First-principles data

Q: What does r²SCAN+rVV10 give for KLi2AcI6 (space group No. 146)?
A: The field gradient Vzz (K) is 0.79 ×10²¹ V/m², the field gradient's asymmetry (K) is 0.00, the quadrupole coupling size (K) is 1.16 MHz, the highest NQR line (K) is 0.579 MHz, the field gradient Vzz (Ac) is 8.56 ×10²¹ V/m² and the field gradient's asymmetry (Ac) is 0.00.

Q: What does r2SCAN give for CaEu2(BO3)2 (space group No. 12)?
A: The electrons per atom (filled shells, O 2p) is 4.9 and the band centre from the valence band top (filled shells, O 2p) is -6.41 eV.